| Formula | Space group | Case | Method | Remark | Result |
|---|---|---|---|---|---|
| Ga2O3 in the amorphous state | - | Ga atom (bonded to 4 O at 1.81 to 1.88 Å), defect-free, melt-quenched sample 7 | r2SCAN with semicore states | such values missed their lab check; a learned potential made the glass | quadrupole coupling C_Q of ⁷¹Ga -22.7 MHz |
| corundum (aluminum(III) oxide) | - | nitrogen-for-oxygen substitution paired with a germanium-for-aluminum substitution, charge +1, spin 1/2, about C1 symmetry, nucleus: Al with 5 O at 1.86 to 1.98 Å and 1 N at 1.92 Å, 1.92 Å from the atom with the most spin | DFT-HSE06 | the isotropic part lacks core polarization | principal ²⁷Al hyperfine value (smallest in size) -18.9 MHz; principal ²⁷Al hyperfine value (middle in size) -22.3 MHz; principal ²⁷Al hyperfine value (largest in size) -22.5 MHz |
| amorphous SiO2 with 4.1 OH per nm² | - | band of the O-H stretch of hydrogen-bonded OH bonded to Si (the lower in wavenumber of 2 such; one mode per cell) at the reacting site before the step (O)2Hf(NEtMe)2* + H2O → (O)2Hf(NEtMe)(OH)* + HNEtMe (earlier: Hf(NEtMe)4 binds at O-H and loses NEtMe as HNEtMe, then the grafted group loses NEtMe as HNEtMe to another O-H), 1.5 nm² cell | rev-vdW-DF2 | not checked against measurements; one small patch, and a learned potential made the glass | infrared intensity (per cell, field normal to the surface) 0.7 km/mol |
| decomposition of adsorbed CO2 to adsorbed CO and adsorbed O on silicon-terminated tetragonal MoSi2(112) with 12.1 preadsorbed oxygen atoms per square nanometer | - | slab cell with a surface area of 1.24 nm² | r2SCAN+rVV10//rev-vdW-DF2 | the same calculation in rev-vdW-DF2 missed its lab check on clean surfaces' barriers; the surface itself rearranges; the layer rearranges into a higher form than its reference, and a lower one may exist; the layer has a lower arrangement that the search missed; the barrier may be too high, as the path starts above the reactants' lowest state; may include a further rebuilding of the surface | activation barrier from the adsorbed reactant 1.50 eV |
| gallium zinc oxide (amorphous, 5 Ga per 1 Zn) | - | Ga atom (neighbours O at 1.82, 1.83, 1.84 and 1.93 Å; nearest metal Ga at 3.05 Å; 2.35 Å from the defect) at an O vacancy (charge +2; the missing O was bonded to 2 Ga and 1 Zn; nearest metals Ga at 1.6 Å, Ga at 2.4 Å, Zn at 2.8 Å, Ga at 3.4 Å and Ga at 3.6 Å) | LAK ΔSCF on r2SCAN geometries | not checked against measurements; a learned potential made the glass; without the cell's charged background, about 0.2 eV higher per unit of positive charge | core-level Ga 2p binding-energy shift (relative to its element's mean in the defect-free film) 0.27 eV |
| otherwise H-covered Ge(001)-2×1 | - | reaction GeH3CH3(g) → GeH2CH3* + H* (dissociative adsorption) at the two atoms of one dimer (bare Ge and bare Ge), 2.56 nm² cell | transition-state theory on RPBE//r2SCAN+rVV10 | r2SCAN+rVV10 missed its lab check on barriers | log10 of the rate of crossing the barrier in s⁻¹ (from the gas at 1 Torr, per free site, 300 °C) -4.7; log10 of the rate of crossing the barrier in s⁻¹ (from the gas at 1 Torr, per free site, 400 °C) -3.7; log10 of the rate of crossing the barrier in s⁻¹ (from the gas at 1 Torr, per free site, 500 °C) -3.0 |
| Nb_Hf defect near the interface between amorphous HfO2 and the amorphous SiO2 beneath it | - | z = 0.2 Å into a-HfO2 (z = 0 at interface 2), bonding neighbors: 7 O | DFT-HSE06 | one site in one model; not converged with the cell's size; this method missed its lab check; includes rebonding | vertical level above valence band of amorphous HfO2 (charge 0 to -1) 5.49 eV; relaxation energy after the vertical transition (charge 0 to -1) 1.39 eV; vertical level above valence band of amorphous HfO2 (charge -1 to 0) 2.59 eV; relaxation energy after the vertical transition (charge -1 to 0) 1.51 eV; mass-weighted displacement ΔQ between the charge states (0/-1) 22.0 amu^½ Å |
| cubic magnesium monoxide | No. 225 | titanium-for-magnesium substitution paired with a gallium-for-magnesium substitution, charge 0, spin 1/2, about C2v symmetry, nucleus: O with 5 Mg at 2.09 to 2.13 Å and 1 Ti at 2.34 Å, 2.34 Å from the atom with the most spin, mean of 2 alike | r2SCAN on HSE06 geometries | this charge is never the stable one | quadrupole coupling eQVzz/h of ¹⁷O -0.79 MHz; net spin on the atom (in its Voronoi cell) 0.006 electrons |
| solid vanadium acetylacetonate (V(acac)3) | - | molecular crystal, space group P21/c | r2SCAN+rVV10//rev-vdW-DF2 | the same calculation in rev-vdW-DF2 missed its lab check on differences between like compounds; melting and decomposition are ignored; the crystal's vibrations may need more k-points | log10 of the vapor pressure in Pa (25 °C) -5.7; log10 of the vapor pressure in Pa (100 °C) -0.7; log10 of the vapor pressure in Pa (150 °C) 1.6; log10 of the vapor pressure in Pa (200 °C) 3.5; sublimation temperature at a vapor pressure of 1 Torr 435 K |
| reaction Ru(dmpd)2* → Ru(dmpd)* + dmpd* on Ru(10-11) | - | dmpd: 2,4-dimethylpentadienyl | harmonic transition-state theory on RPBE//rev-vdW-DF2 | the path may rise further; only an estimate, as no saddle converged; the reactant is unbound in this method, so this means little | log10 of the forward rate constant in s⁻¹ (200 °C) 9.6; log10 of the forward rate constant in s⁻¹ (300 °C) 10.1; log10 of the forward rate constant in s⁻¹ (400 °C) 10.5 |
| amorphous In-Ga-Zn-O (In:Ga:Zn = 1:3:6) | - | Ga atom (bonded to 4 O; 3.85 Å from the defect) at an O vacancy (charge +2; the missing O was bonded to 4 Zn; nearest metals Zn at 2.4 Å, Zn at 2.8 Å, Zn at 3.0 Å, Zn at 3.1 Å and Ga at 3.6 Å) | LAK on r2SCAN geometries | such values missed their lab check; a learned potential made the glass; includes a lasting rearrangement of the glass | quadrupole coupling C_Q of ⁷¹Ga 25.8 MHz |
| baddeleyite (zirconium(IV) oxide) | - | germanium-for-zirconium substitution paired with a germanium-for-zirconium substitution, charge +1, spin 1/2, about Ci symmetry, nucleus: Zr with 7 O at 2.05 to 2.30 Å, 4.52 Å from the atom with the most spin, mean of 2 alike | PBEsol on HSE06 geometries | - | quadrupole coupling eQVzz/h of ⁹¹Zr -26.5 MHz; net spin on the atom (in its Voronoi cell) 0.001 electrons |
| amorphous In-Ga-Zn-O (In:Ga:Zn = 3:1:2) | - | In atom (bonded to 7 O; to 5 O without the defect; 2.85 Å from the defect) at interstitial H (charge +1; as a hydroxyl; nearest metals Zn at 2.5 Å, In at 2.5 Å, In at 2.8 Å, In at 2.9 Å and Ga at 2.9 Å) | DFT-r2SCAN | such values missed their lab check, which had only other elements; a learned potential made the glass | quadrupole coupling C_Q of ¹¹⁵In -464 MHz; field-gradient asymmetry η 0.29 |
| diffusion of the N self-interstitial along the Σ9 (221)[1-10] symmetric tilt grain boundary in rock-salt TiN | - | - | RPBE | not checked against measurements | segregation energy from the same defect in bulk TiN (negative if bound) -4.77 eV |
| cubic diindium trioxide | - | silicon interstitial defect, charge +4, defect conc. 1E20 cm-3, w/o free-carrier scattering | PBEsol (partly with r2SCAN force constants) + T-matrix and Boltzmann transport | the same calculation in r2SCAN missed its lab check on dopants that give free carriers; the defect's scattering is probably a little low | lattice thermal conductivity at 300 K (with only the defect's force-constant change, as if it had no mass) 8.11 W/(m K) |
| amorphous In-Ga-Zn-O (In:Ga:Zn = 2:3:1) | - | O atom (neighbours Ga at 1.83 Å (which has 4 O), Ga at 1.86 Å (4 O), Ga at 1.92 Å (5 O)), defect-free, melt-quenched sample 8 | r2SCAN ΔSCF | not checked against measurements; a learned potential made the glass | core-level O 1s binding-energy shift (relative to its element's mean in the defect-free film) 0.43 eV |
| H-terminated Ge(001)-(2×1) except at the reaction site | - | reaction SiH3CH3(g) → SiH2CH3* + H* (dissociative adsorption; SiH2CH3 goes to the Ge atom and H to the Sn atom) at the two atoms of one dimer (bare Ge and bare Sn), in-plane supercell area 2.56 nm² | r2SCAN+rVV10 | - | Si-Ge distance at the transition state (a bond that the reaction forms) 2.80 Å; H-Sn distance at the transition state (a bond that the reaction forms) 1.89 Å; Si-H distance at the transition state (a bond that the reaction breaks) 1.76 Å; lower bound on the transition state's imaginary frequency 364 cm-1 |
| indium gallium oxide (amorphous, 1 In per 5 Ga) | - | O atom (bonded to 1 In and 2 Ga at 1.97 to 2.10 Å), defect-free, melt-quenched sample 4 | LAK on r2SCAN geometries | such values missed their lab check; a learned potential made the glass | quadrupole coupling C_Q of ¹⁷O 4.62 MHz |
| 4H-carborundum | No. 186 | silicon-site vacancy paired with a vanadium-for-silicon substitution, hk configuration on Si sites, total magnetic moment 2 μ_B for q = -1 and 1 μ_B for q = -2 | HISS | the spin is unsure; a lower electronic state was found; from an extrapolated curve; such barriers missed their lab check, and real ones can be far lower | classical capture barrier from the configuration-coordinate curves (electron capture at charge -1) 0.13 eV |
| wurtzite AlN with Ca on 16.7% of the cation sites and Ti on 16.7% of the cation sites | - | (0001) film at +3% biaxial strain, one quasi-random Al32Ca8Ti8N48 cell, uniform polarization reversal through the layered hexagonal structure | r2SCAN+rVV10 | this method missed its lab check; real films switch at far lower fields | intrinsic coercive field from the path's steepest slope (forward) 18.3 MV/cm; intrinsic coercive field from the path's steepest slope (backward) 16.7 MV/cm |
| TS3 (In(OH)2(H2O)-AsH2 + HF, In–As cleavage path, InAs cluster model, aq.) | - | 1 further explicit water, etchant at 1 mol/L, a path on which the metal first binds the new group; at this point: In-As breaks | B3LYP-D4/C-PCM | - | In-As distance (bond to the leaving group) 3.602 Å; magnitude of the imaginary frequency 49 cm-1 |
| w-aluminium nitride | - | zirconium-for-aluminum substitution paired with a titanium-for-aluminum substitution, charge -1, spin 1/2, about Cs symmetry, nucleus: N with 3 Al at 1.87 to 1.89 Å, 1 Ti at 2.09 Å and 1 Zr at 2.59 Å, 2.59 Å from the atom with the most spin | PBEsol on HSE06 geometries | the ground state is unsure | isotropic ¹⁴N hyperfine coupling a -1.54 MHz; axial ¹⁴N hyperfine coupling b (A∥ = a + 2b) 1.50 MHz; net spin on the atom (in its Voronoi cell) 0.042 electrons |
| a shorted capacitor of polar (Pca21) Hf0.5Zr0.5O2 (001) between W(110) electrodes | - | 8 cation planes thick, ordered alloy, bcc W strained to fit the film, abrupt single-domain model, polarization counted from cubic fluorite, with Ru in place of the metal of the electrode's first plane at its top interface, polarized away from the top interface, at the interface that the polarization points toward | r2SCAN+rVV10 | not checked against measurements | areal density of contacts from the film's Hf to the electrode's W 15.1 per nm²; shortest length of contacts from the film's Hf to the electrode's W 2.86 Å; mean length of contacts from the film's Hf to the electrode's W 3.31 Å |
| gas-phase reaction Si(CH3)2(OCH3)2 + CH3OH → Si(CH3)(OCH3)3 + CH4 | - | - | PW6B95-D3(BJ)//ωB97X-D3(BJ) | - | reaction enthalpy at 298 K -117.7 kJ/mol |